Simulation summary

ωB97M-V/C-PCM//B3LYP-D4 run on the aqueous cleavage of the Ge-O bond of Ge(GeH3)2(OH)-OGeH3 (a cluster model of germanium's native oxide) by H3PO4, 3 further explicit waters, etchant at 1 mol/L, associative path (remark: this method missed its lab check) finished: G(product complex) − G(separated reactants) at 25 °C = 2.0 kJ/mol
r²SCAN-D4/SMD//B3LYP-D4 run on the aqueous cleavage of the Si-N bond of Si(NH2)3-NH2 (a cluster model of silicon nitride) by acid hydrolysis with H3O⁺, 1 further explicit water, etchant at 1 mol/L, associative path (remark: this method missed its lab check; with so few waters the separated reactants lie too high, so the etchant seems too reactive) finished: G(product complex) − G(separated reactants) at 25 °C = -167.1 kJ/mol
PBE0-D3(BJ)/SMD//B3LYP-D4 run on breaking of the Si-C bond in a cluster model of SiC or SiCO, SiF3-CH(SiH3)2, by H2O in the aqueous phase, associative route in pure H₂O, 3 explicit waters in addition to the reactants (remark: this method missed its lab check; a structure keeps a stray imaginary mode) finished: G(product complex) − G(separated reactants) at 25 °C = -49.4 kJ/mol
ωB97M-V/SMD//B3LYP-D4 run on attack of aqueous HF2⁻, accompanied by NH4⁺, that breaks the Ge–Ge bond of the Ge cluster model Ge(OH)3-GeH3, extra explicit H2O: 3, etchant: 1 mol/L, preassociated, mechanism: associative (remark: this method missed its lab check) finished: G(product complex) − G(separated reactants) at 25 °C = -11.7 kJ/mol
ωB97M-V/SMD//B3LYP-D4 run on aqueous cleavage of the In-O bond of [In(OH)3-OSi(OH)3]⁻ (a cluster model of a silicate of In) by HF with H3O⁺, extra explicit H2O: 3, etchant: 1 mol/L, preassociated, pathway: metal binds incoming ligand first (remark: this method missed its lab check; includes the metal's uptake of water; the metal may hold too few waters; forms with a further bridge, which can be much lower, were left out) finished: G(product complex) − G(separated reactants) at 25 °C = -95.6 kJ/mol
LC-ωPBE-D3(BJ)/SMD//B3LYP-D4 run on Cl⁻ attack on a TaO(OH)2-OTaO(OH)2 cluster representing Ta2O5 with Ta–O bond rupture in aqueous medium, 3 extra explicit H2O, [etchant] = 1 M, incoming ligand coordinates to the metal first (remark: this method missed its lab check; includes the metal's uptake of water; the metal may hold too few waters; forms with a further bridge, which can be much lower, were left out) finished: G(product complex) − G(separated reactants) at 25 °C = -41.6 kJ/mol
ωB97M-V/SMD//B3LYP-D4 run on oxalic-acid wet-etch step that breaks the Zn-O bond of Zn(OH)(H2O)2-OIn(OH)2(H2O) in water (cluster model of an IGZO- or ITO-type oxide of In, Ga, Zn or Sn), 3 extra explicit H2O, [etchant] = 1 M, incoming ligand coordinates to the metal first (remark: this method missed its lab check; includes the metal's uptake of water; the metal may hold too few waters; forms with a further bridge, which can be much lower, were left out) finished: G(product complex) − G(separated reactants) at 25 °C = -97.3 kJ/mol
ωB97M-V/C-PCM//B3LYP-D4 run on the aqueous cleavage of the Ge-O bond of Ge(OH)3-OSiH3 (a cluster model of SiGe's oxide) by H3PO4, 4 further explicit waters, etchant at 1 mol/L, associative path (remark: this method missed its lab check) finished: G(product complex) − G(separated reactants) at 25 °C = 23.3 kJ/mol